Calculated properties

Within HSE06, ZnCu2GeO4 (No. 13) is found to have a formation energy per atom of -1.2 eV per atom.